| compound | space group | theory | remark | result |
|---|---|---|---|---|
| CaPtGa3 | I4mm | r2SCAN meta-GGA | - | net magnetic moment 0.00 μB/atom |
| orthorhombic GeO4Ti | Cmmm | r2SCAN+rVV10 | - | density 5.20 g/cm³; energy above competing phases 13 meV/atom; cohesive energy 6.02 eV/atom |
| hexagonal Sb3Sc10Tl3 | P-62m | r2SCAN meta-GGA | the magnetic order is undecided | net magnetic moment 0.09 μB/atom |
| hexagonal NZr | P6_3/mmc | r2SCAN, harmonic | - | top of the phonon spectrum by r2SCAN 582 cm⁻¹; lowest phonon among the waves that double the cell (negative if imaginary) by r2SCAN 70 cm⁻¹; ratio of the lowest phonon gap's upper edge to its lower by r2SCAN (1 if there is no gap) 1.468 |
| hexagonal Sn3Sr5 | P6_3/mcm | r2SCAN meta-GGA | the magnetic order is undecided | largest atomic moment 0.15 μB; magnetisation 0.01 T; size of the spin polarisation at Fermi level 6 % |
| MnTi3Se6 | R-3 | HSE06 hybrid DFT | - | calculated band gap 0.56 eV |
| monoclinic Cu2GeSTe3Zn | Cm | r2SCANh | with spin-orbit coupling | energy above competing phases 52 meV/atom |
| Mg2NF | I41/amd | r2SCAN meta-GGA | - | lattice thermal conductivity along a at 300 K by the Boltzmann equation in r2SCAN 15.94 W/(m K); lattice thermal conductivity along b at 300 K by the Boltzmann equation in r2SCAN 15.94 W/(m K); lattice thermal conductivity along c at 300 K by the Boltzmann equation in r2SCAN 10.97 W/(m K); free path beyond which half of the heat is carried at 300 K by the Boltzmann equation in r2SCAN 55.0 nm; mean lattice thermal conductivity with one isotope of each element at 300 K by the Boltzmann equation in r2SCAN 14.58 W/(m K); share of the heat-carrying phonons' scattering that is by four-phonon collisions at 300 K by the Boltzmann equation in r2SCAN 17.2 % |
| hexagonal LuPtSn | P-62m | r2SCAN meta-GGA | - | density 12.96 g/cm³; energy above competing phases -138 meV/atom; cohesive energy 5.52 eV/atom; states at Fermi level 0.29 per eV per atom |
| monoclinic GePr2Rh2 | C2/c | r2SCAN meta-GGA | 4f levels left out | calculated band gap 0.00 eV |
| orthorhombic Ho3O7Os | C222_1 | r2SCAN meta-GGA | - | density 9.39 g/cm³; energy above competing phases -17 meV/atom |
| SrNi4O8 | R-3m | r2SCAN+U | without LO-TO splitting | highest zone-center phonon frequency 653 cm-1 |